Simulation summary

the product complex of the gas-phase ligand exchange ReCl5 + SiH3N(CH3)2 → Re(N(CH3)2)Cl4 + SiH3Cl (triplet multiplicity) was studied in ωB97M-V//ωB97X-D3(BJ) (remark: not checked against measurements; strong spin-orbit coupling is left out), where its enthalpy at 298 K relative to the separated reactants equals -123.9 kJ/mol.
Within r2SCAN-D4//ωB97X-D3(BJ), the product complex of the gas-phase ligand exchange SiF4 + Al(N(CH3)2)3 → SiF3N(CH3)2 + Al(N(CH3)2)2F (multiplicity = 1) (remark: not checked against measurements) is found to have an enthalpy at 298 K relative to the separated reactants of -151.3 kJ/mol.
Within PW6B95-D3(BJ)//ωB97X-D3(BJ), the reactant complex of the gas-phase reaction Ru(cyclo[CHCHCHCHN])(EtCp) + Si(OH)3(Si(OH)3) → Ru(Si(OH)3)(EtCp) + Si(OH)3(cyclo[NCHCHCHCH]) (singlet; second reactant: a molecular model of an oxygen vacancy, which is an Si-Si bond; surface modeled: silica) (remark: not checked against measurements) is found to have an enthalpy at 298 K relative to the separated reactants of -53.9 kJ/mol.
Within PW6B95-D3(BJ)//ωB97X-D3(BJ), the entrance-channel complex of the gas-phase RhCl₃ + Si₂Cl₆ → Rh(SiCl₃)Cl₂ + SiCl₄ silylation (multiplicity = 1) (remark: not checked against measurements; a ground state's spin is unsure) is found to have an enthalpy at 298 K relative to the separated reactants of -75.6 kJ/mol.